WC run on tetragonal TaCu2Al in P4/mmm finished: density of states within about 0.2 eV of the Fermi level = 0.487 states/eV per atom, mean Fermi velocity = 5.915 10⁵ m/s
DFT (LDA) run on Zr5C2N3 in I4/mmm, (110) surface, 9.2 Å film finished: density of states within about 0.2 eV of the Fermi level = 0.218 states/eV per atom
DFT (r2SCAN) run on MoFe4 in I4/m, (110) surface, 13.5 Å film (remark: doubtful) finished: density of states within about 0.2 eV of the Fermi level = 0.589 states/eV per atom, spin polarisation near the Fermi level = -11.40 %, largest spin moment on one atom = 3.051 μB
r²SCAN+SOC run on orthorhombic PdZn5 in Cmmm, (010) facet, d_slab = 11.5 Å (remark: doubtful) finished: density of states within about 0.2 eV of the Fermi level = 0.247 states/eV per atom
hybrid DFT (HSE06) run on HfGe2 in Cmcm, (100) surface, 9.5 Å film finished: density of states within about 0.2 eV of the Fermi level = 0.412 states/eV per atom
DFT-PBEsol run on cubic Mn2CoZn in F-43m, (110) facet, d_slab = 8.0 Å (remark: doubtful) finished: density of states within about 0.2 eV of the Fermi level = 0.952 states/eV per atom, spin polarisation near the Fermi level = -12.14 %, largest spin moment on one atom = 3.392 μB
HSE12s run on tetragonal Hf4CN3 in P4/mmm finished: density of states within about 0.2 eV of the Fermi level = 0.227 states/eV per atom
DFT-PBEsol run on hexagonal Zr3RhNi2Ga3 in P-62m, (10-10) facet, d_slab = 17.9 Å finished: density of states within about 0.2 eV of the Fermi level = 0.737 states/eV per atom
rev-vdW-DF2 run on trigonal WMo2AlN4 in P3m1 finished: density of states within about 0.2 eV of the Fermi level = 0.595 states/eV per atom
optB88-vdW run on tetragonal TiNbC2 in P4/mmm, (110) facet, d_slab = 4.4 Å finished: density of states within about 0.2 eV of the Fermi level = 0.392 states/eV per atom
N12 run on orthorhombic W2B3 in Imm2, (100) facet, d_slab = 9.1 Å finished: density of states within about 0.2 eV of the Fermi level = 0.311 states/eV per atom
optPBE-vdW run on monoclinic ScAg8Zn2 in C2/m, (110) facet, d_slab = 4.0 Å finished: density of states within about 0.2 eV of the Fermi level = 0.520 states/eV per atom
MS1 run on orthorhombic NbMo2Pt in Ama2, (110) facet, d_slab = 10.2 Å finished: density of states within about 0.2 eV of the Fermi level = 0.922 states/eV per atom
DFT (r2SCAN) run on tetragonal Ru3GeSi2 in P4/mmm, (110) facet, d_slab = 8.3 Å finished: density of states within about 0.2 eV of the Fermi level = 0.439 states/eV per atom
WC run on hexagonal MgLaAg2 in P63/mmc finished: density of states within about 0.2 eV of the Fermi level = 0.857 states/eV per atom
DFT (LDA) run on CoTeI in Pmmn, sheet, 1 layer finished: density of states within about 0.2 eV of the Fermi level = 0.468 states/eV per atom
hybrid DFT (HSE06) run on Fe3PtNi2, (110) slab, ≈7-Å-thick layer, indices in the ordered crystal's lattice basis finished: density of states within about 0.2 eV of the Fermi level = 0.309 states/eV per atom, spin polarisation near the Fermi level = -16.96 %, largest spin moment on one atom = 3.418 μB
hybrid DFT (HSE06) run on orthorhombic ZrNi5B2 in Immm, (100) facet, d_slab = 8.4 Å finished: density of states within about 0.2 eV of the Fermi level = 0.274 states/eV per atom
rVV10+SOC run on tetragonal NbAu2 in I4/mmm (remark: doubtful) finished: density of states within about 0.2 eV of the Fermi level = 0.656 states/eV per atom, mean Fermi velocity = 6.300 10⁵ m/s
r²SCAN+rVV10 run on SbSe2 in P-3m1, sheet, 5 layers finished: density of states within about 0.2 eV of the Fermi level = 0.543 states/eV per atom
DFT (r2SCAN) run on Y6GaAs2 in P-62m finished: density of states within about 0.2 eV of the Fermi level = 1.274 states/eV per atom
DFT (r2SCAN) run on NbCoGe in Pnma, (010) surface, 3.7 Å film finished: density of states within about 0.2 eV of the Fermi level = 0.961 states/eV per atom
hybrid DFT (HSE06) run on orthorhombic BaCuMnSe3 in Cmcm, (110) facet, d_slab = 11.4 Å finished: density of states within about 0.2 eV of the Fermi level = 0.175 states/eV per atom, spin polarisation near the Fermi level = 99.41 %, largest spin moment on one atom = 4.463 μB
DFT-PBEsol run on Ti3Zr2C2N3 in C2/m finished: density of states within about 0.2 eV of the Fermi level = 0.325 states/eV per atom
DFT-PBEsol run on rhombohedral Y4Ag2ZnAl in R-3m finished: density of states within about 0.2 eV of the Fermi level = 0.967 states/eV per atom, shear modulus (Hill average) = 27.39 GPa, Young's modulus (Hill average) = 72.85 GPa, elastic constant C11 = 115.8 GPa, elastic constant C12 = 55.24 GPa, elastic constant C13 = 43.67 GPa
SCAN+rVV10 run on tetragonal LaAg2Si2 in I4/mmm finished: density of states within about 0.2 eV of the Fermi level = 0.241 states/eV per atom
rMS-RPBEl run on La2PdAs in Cmcm, (001) surface, 8.7 Å film finished: density of states within about 0.2 eV of the Fermi level = 0.809 states/eV per atom
hybrid DFT (HSE06) run on hexagonal Ni2Cu3Al3 in P-62m, (10-10) facet, d_slab = 5.6 Å finished: density of states within about 0.2 eV of the Fermi level = 0.405 states/eV per atom
HSE12 run on tetragonal Sc4Zn in I4/mmm, (101) facet, d_slab = 9.6 Å finished: density of states within about 0.2 eV of the Fermi level = 0.657 states/eV per atom
DFT-PBEsol run on tetragonal Ti2Ru3Al in P4/mmm finished: density of states within about 0.2 eV of the Fermi level = 0.406 states/eV per atom
hybrid DFT (HSE06) run on TiPdNiAu, (100) slab, slab thickness of about 8 Å finished: density of states within about 0.2 eV of the Fermi level = 0.563 states/eV per atom
hybrid DFT (HSE06) run on orthorhombic NbPtSi in Pnma, (001) facet, d_slab = 3.7 Å finished: density of states within about 0.2 eV of the Fermi level = 0.465 states/eV per atom